Calculated properties

1. cubic InCa2Na (Fm-3m): the RPA on formation and cohesion (on PBEsol's orbitals) (remark: from fcc In) formation energy by the RPA -0.25 eV per atom
2. tetragonal Rh6SrAs4 (I4/mmm): the RPA on formation and cohesion (on PBEsol's orbitals) (remark: from grey As) formation energy by the RPA -0.62 eV per atom
3. theta-Ni2Si (P63/mmc): the RPA on formation and cohesion (on PBEsol's orbitals) formation energy by the RPA -0.40 eV per atom [experiment: Ni2Si (Pnma): formation enthalpy -33.6 kcal/mol (298 K)]
4. trigonal Be2MgP2 (P-3m1): the RPA on formation and cohesion (on PBEsol's orbitals) formation energy by the RPA -0.61 eV per atom, cohesive energy by the RPA 3.51 eV per atom